compound, space group, case, functional, calculated energy band gap [eV]
T′-La2CuO4, I4/mmm, "+2% biaxial strain in the (001) plane, other dimensions held", hybrid DFT (HSE06), 0.00